Computed values

Calculations on v_O in potassium zirconate (#63) with DD-RSH-CAM yield a DD-RSH-CAM acceptor transition level of the defect relative to the valence band maximum of 7.07 eV.